First-principles data

Within r2SCAN, helium trapped by the tantalum vacancy in TaC (space group #225) (nearest neighbors of He: 6 C) is found to have a shortest He-C interatomic distance of 2.30 Å and a He–vacancy distance (vacancy on the nearest ideal Ta site) of 0.00 Å.